First-principles data

* Ni(acac)2 adsorbed on Ni/Si-terminated NiSi(111), acac: acetylacetonate: rev-vdW-DF2 (remark: an adsorbed state has a lower form, perhaps behind a barrier) shortest bond from adsorbate Ni to surface Si 2.80 Å, shortest bond from adsorbate C to surface Si 2.00 Å, shortest bond from adsorbate O to surface Si 1.77 Å, longest C-C bond length within the adsorbate 1.52 Å, longest Ni-O bond length within the adsorbate 1.95 Å, longest C-O bond length within the adsorbate 1.47 Å
* surface-bound NiI on silicon-terminated NiSi2(111): rev-vdW-DF2 shortest bond from adsorbate Ni to surface Si 2.23 Å, shortest bond from adsorbate Ni to surface Ni 2.56 Å, shortest bond from adsorbate I to surface Si 2.69 Å, Ni-I bond length within the adsorbate 2.63 Å
* Ni(CH3N(CH3)CH2C(CH3)O) adsorbed on Ni-terminated δ-Ni2Si(100) (axes b < a < c): rev-vdW-DF2 shortest bond from adsorbate Ni to surface Si 2.30 Å, shortest bond from adsorbate Ni to surface Ni 2.43 Å, shortest bond from adsorbate N to surface Ni 2.05 Å, Ni-C bond length within the adsorbate 2.08 Å, longest C-C bond length within the adsorbate 1.53 Å, Ni-O bond length within the adsorbate 1.91 Å